Simulation summary

hydrogen-terminated Si(001) 2×1 surface, band of the Si-H stretch of SiH2 bonded to two Si (the higher in wavenumber of 2 such; one mode per cell) at the reacting site before the step H* + H* → H2(g) (with one atom from each of two neighbouring top atoms that aren't dimerised (SiH-H and GeH-H); each site atom also has an outer H), simulation cell of 2.4 nm² | rev-vdW-DF2 | harmonic wavenumber 2127 cm-1
α-Al2O3, substitutional Be impurity at the Al site, charge +1, C1 but nearly C3 symmetry, local vibrational mode: the 2nd highest of 2 | HSE06 at r2SCAN's lattice (remark: its lab check passed, but had no case like this; may lie within the host's longitudinal optical band) | harmonic wavenumber 910 cm-1
low-cristobalite SiO2(101) (NH2 coverage: 4.9 nm⁻²), band of the skeletal bend at N bonded to two C and Hf (mixed with the skeletal bend at Hf bonded to five N; the higher in wavenumber of 2 such; 2 modes per cell) at the reacting site after the step N-H* + Hf(NEtMe)4 → N-Hf(NEtMe)3* + HNEtMe, simulation cell of 1.6 nm² | rev-vdW-DF2 (remark: such values missed their lab check in r2SCAN+rVV10; one of several forms of this termination; the product may have lower forms) | harmonic wavenumber (intensity-weighted mean) 415 cm-1
β-Si3N4(0001) with 6.0 NH2/nm² and 6.0 NH/nm², band of the N-H stretch of weakly hydrogen-bonded NH2 bonded to Si (one mode per cell) at the reacting site after the step N-HfCl3* + NH3 → N-HfCl2(NH2)* + HCl (earlier: HfCl4 binds at N-H and loses Cl as HCl), simulation cell of 1.5 nm² | GGA-PBEsol (remark: such values missed their lab check in r2SCAN+rVV10; the product may have lower forms) | harmonic wavenumber 3156 cm-1
Ge(110) covered with hydrogen except at the reacting site, band of the antisymmetric deformation of SiH3 bonded to Ge (2 modes per cell) at the reacting site before the step SiH3* → SiH* + H2(g) (at two bonded surface atoms (Ge-SiH3 and Ge-H)), simulation cell of 1.4 nm² | GGA-PBEsol | harmonic wavenumber (intensity-weighted mean) 882 cm-1
4H-SiC, C self-interstitial complexed with a substitutional Mg impurity at the Si site, 4H polytype, charge -2, Cs symmetry, local vibrational mode: the 3rd highest of 3, in a phonon gap | r²SCAN (remark: its lab check passed, but had no case like this) | harmonic wavenumber 666 cm-1 | harmonic wavenumber (¹³C in place of ¹²C at the defect's C) 662 cm-1
gaseous BFI2⁻, doublet, anion of: fluorodiiodoborane | ωB97X-D3(BJ) | harmonic wavenumber (mode 1 of 6 in ascending order) 88 cm-1 | harmonic wavenumber (mode 2 of 6 in ascending order) 211 cm-1 | harmonic wavenumber (mode 3 of 6 in ascending order) 251 cm-1 | harmonic wavenumber (mode 4 of 6 in ascending order) 437 cm-1 | harmonic wavenumber (mode 5 of 6 in ascending order) 516 cm-1 | harmonic wavenumber (mode 6 of 6 in ascending order) 1105 cm-1
monoclinic HfO2 (P21/c), substitutional Ta impurity at the Hf site complexed with a substitutional C impurity at the O site, charge +2, at a 3-fold site of O, C1 symmetry, local vibrational mode: the only one, mainly a stretch of O-C | PBEsol at r2SCAN's lattice (remark: its lab check passed, but had no case like this) | harmonic wavenumber 939 cm-1
ordered Hf0.5Zr0.5O2 (Pc), substitutional Si impurity at the Hf site, polar orthorhombic phase, Hf and Zr in alternate (001) planes, charge 0, C1 symmetry, local vibrational mode: the highest of 3 | RPBE at r2SCAN's lattice (remark: its lab check passed, but had no case like this; the structure may be metastable in r2SCAN) | harmonic wavenumber 968 cm-1
AlN(10-10), with one NH2 on each top Al and one H on each top N, band of the Al-N stretch of NH2 bonded to Al (mixed with the motion of the slab's own bonds; one mode per cell) at the reacting site after the step N-H* + Hf(NMe2)4 → N-Hf(NMe2)3* + HNMe2, 0.9 nm² cell | rev-vdW-DF2 (remark: the product may have lower forms) | harmonic wavenumber 699 cm-1